Task: estimate the r2SCAN result for the Y3Ni2AuIn3(10-10) surface (P-62m, hexagonal) (13.0 Å film) (remark: doubtful).
Answer: average DOS within approximately ±0.2 eV of the Fermi level 0.692 states/eV per atom

Q: What does r2SCAN give for a neutral selenium monovacancy (VSe) (site 3 of 3) in HfTaSe3Te (P3m1, trigonal) (24-atom cell, from the pure elements) (remark: doubtful: it includes the strain energy of another functional's geometry)?
A: The ΔEf is 3.54 eV.

Task: estimate the r²SCAN+rVV10 result for nitrogen on the sulfur site (NS) (site 2 of 3) in NbW2S3Te3 (Cm, monoclinic) (1 in 9).
Answer: a 13.80 Å, lattice parameter b 3.395 Å, lattice constant c 10.47 Å, ⟨dNN⟩ (dopant site, 3-fold coordination) 1.994 Å and relative change in mean atomic volume -0.626 %

Q: What does r²SCAN+SOC give for Hf4Zr4C4N (C2/m, monoclinic) (remark: doubtful: it includes the strain energy of another functional's geometry)?
A: The formation energy referenced to the R-3m phases of Hf8C4N and Zr8C4N is -0.792 meV atom⁻¹.

Task: estimate the r2SCAN result for the RbAgO2(100) surface (Cmcm, orthorhombic) (4.6 Å film).
Answer: surface energy γ 0.18 J m-2

Task: estimate the HSE06+D3 result for ordered In0.5Ga0.5Se0.75Te0.25 (Pm, monoclinic).
Answer: calculated minimum direct energy gap 1.136 eV

Q: What does r2SCAN give for TiVMn2S8 (P-1, triclinic) (remark: doubtful: it includes the strain energy of another functional's geometry)?
A: The formation energy referenced to the C2/m phases of TiMnS4 and VMnS4 is 4.812 meV atom⁻¹.

Q: What does HSEsol give for the MgHf2Ir3(101) surface (P4/mmm, tetragonal) (15.0 Å film)?
A: The work function Φ is 3.54 eV.

Q: What does PET-OMat-S (machine-learned potential) give for niobium on the hafnium site (NbHf) (8-fold site) in Hf5Sn3 (P63/mcm, hexagonal) (1 in 20)?
A: The substitution energy is 0.19 eV.

Q: What does HSE06 give for the (010) surface of ScTiGe4 (Amm2) (3.7 Å film)?
A: The calculated band-gap energy is 0.00 eV.

Q: What does PBEsol give for MgZn2F6 (P-31m, trigonal) (remark: without LO-TO splitting)?
A: The highest phonon wavenumber at q = 0 (without LO–TO splitting) is 466 cm-1.

Q: What does r²SCAN+rVV10 give for a neutral Co vacancy (11-fold site) in Hf2Co12Si7 (P-6) (42-atom cell, from the pure elements) (remark: doubtful: it includes the strain energy of another functional's geometry)?
A: The ΔEf is 0.91 eV.

Q: What does r2SCAN give for ScInCrF6 (C2)?
A: The cell volume per atom is 17.7 Å3/atom.

Q: What does HSE06 give for a neutral nitrogen monovacancy (VN) (site 1 of 2) in Hf5CN4 (I4/mmm, tetragonal) (50-atom cell)?
A: The average DOS within approximately ±0.4 eV of the Fermi level is 0.232 states/eV per atom.

Q: What does PBEsol give for LaZnSi (F222, orthorhombic)?
A: The average DOS within approximately ±0.4 eV of the Fermi level is 0.551 states/eV per atom, the Voigt–Reuss–Hill shear modulus is 59.15 GPa, the E_VRH is 143.4 GPa, the Poisson's ratio (Hill) is 0.212, the aggregate compressional wave velocity VP is 5.206 km/s and the polycrystalline transverse sound velocity is 3.148 km/s.

Q: What does evGW0@r²SCAN give for β-GaS (P63/mmc)?
A: The calculated largest gap near EF is 2.728 eV and the calculated HOMO-LUMO energy gap ΔEHL is 2.728 eV.
Measurements on it find a band gap of 2.5 eV.

Task: estimate the r²SCAN+rVV10 result for nickel on the titanium site (NiTi) in beta-Ti3Au (1 in 24) (remark: doubtful: it includes the strain energy of another functional's geometry).
Answer: substitution energy 0.40 eV

Task: estimate the LDA result for carbon on the nitrogen site (CN) (6-fold site) in Mg3MnN3 (Cmcm, orthorhombic) (1 in 12).
Answer: total spin moment per cell 1 μ_B and max. atomic spin moment ms 1.925 μ_B

Q: What does LDA give for NiF5 (C2/c, monoclinic)?
A: The average DOS within approximately ±0.4 eV of the Fermi level is 0.876 states/eV per atom, the spin polarization ratio near the Fermi energy is -31.63 % and the max. atomic spin moment ms is 0.326 μ_B.

Q: What does HSE06 give for the BaAl2Te4(100) surface (P4/nbm, tetragonal) (4.2 Å film)?
A: The calculated band-gap energy is 2.85 eV.

Q: What does PBEsol give for BaAg2Sb2 (P4/nmm, tetragonal)?
A: The calculated band-gap energy is 0.00 eV.

Task: estimate the LDA result for the (100) surface of Cd4HgSe5 (I-4m2) (6.5 Å film).
Answer: electron affinity (EA) 4.31 eV

Q: What does PBEsol give for W2SO5 (P4mm, tetragonal)?
A: The bulk modulus is 55 GPa.

Task: estimate the SevenNet-l3i5 (machine-learned potential) result for the NbCrGaC(11-20) surface (P63mc, hexagonal) (6.0 Å film).
Answer: surface energy γ 2.06 J m-2